Simulation summary

According to r²SCAN+rVV10 on rev-vdW-DF2 geometries, an ordered monolayer of the thiol C10H5F17S (R-SH → RS* + H*, R = 1H,1H,2H,2H-perfluorodecyl, H* on a surface anion) on bare m-HfO2(001) surface (1.9 molecules/nm², 1 per cell) (remark: this kind of calculation missed its lab check; such changes were mostly too negative) has a change in work function on coating (the step in the vacuum level, with no band bending) of -0.26 eV.
According to r²SCAN+rVV10//rev-vdW-DF2, dissociation of adsorbed SiH2Cl into adsorbed SiH2 and an adsorbed Cl atom on Si-terminated PtSi(011) (axes b < a < c) (remark: the same calculation in rev-vdW-DF2 missed its lab check; no saddle, as the path falls straight to the products) has an energy of the proposed path's top above the adsorbed reactant of 0.37 eV.
According to LAK on r²SCAN geometries, a Ga atom (bonded to 5 O; 2.38 Å from the defect) at interstitial H (charge -1; as a hydroxyl; nearest metals Ga at 2.4 Å, Ga at 2.5 Å, Ga at 2.5 Å, Ga at 2.8 Å and In at 2.9 Å) in amorphous In-Ga-O with In:Ga = 1:1 (remark: such values missed their lab check; a learned potential made the glass; it may ionize in a larger cell; metals trap two of the electrons, and in HSE06 such forms are almost never as stable as charge +1; includes a lasting rearrangement of the glass) has a quadrupole coupling C_Q of ⁷¹Ga of 16.1 MHz.
According to PBEsol ΔSCF on r²SCAN+rVV10 geometries, an N atom (bonded to 2 C, and to Al of the surface) of intact adsorbed pyridine on amorphous Al2O3 surface with OH at an areal density of 7.2 nm⁻² (adsorbed at an areal density of 0.90/nm²) (remark: not checked against measurements; one small patch, and a learned potential made the glass; the surface is metastable, as it has a lower form) has a core-level N 1s binding-energy shift (relative to N bonded to 2 C in gaseous pyridine) of 0.89 eV.